DFT results

rVV10 gives tetragonal MgSn2GeO4 in I4mm (remark: doubtful: the cell and its end members may not have kept one structure) an energy of mixing from MgSn3O4 and MgGe3O4 in the I4mm structure of 10.59 meV/atom.